Computed values

At the PBEsol ΔSCF on HSE06 geometries level, a Si atom (bonded to 1 H at 1.49 Å, 2 O at 1.63 Å and 1 Ge at 2.46 Å; bonded to the added H; 0.5 Å into the amorphous SiO2 from the Si0.75Ge0.25/SiO2 interface at the channel's upper face) at interstitial H (charge 0; spin moment 1 μB; 1.4 Å into the amorphous SiO2 from the Si0.75Ge0.25/SiO2 interface at the channel's upper face) in a stack of HfO$_2$ with an interfacial layer of SiO$_2$ on Si$_{0.75}$Ge$_{0.25}$(001) strained to match silicon (remark: atoms' shifts narrowly missed their lab check; one small model of the interface; the alloy is an ordered stand-in; the mean of any spin-split line; the frozen core made Si's shifts 12% too large in test molecules) shows a Si 2p core-level shift relative to the same atom in the defect-free structure of 0.05 eV.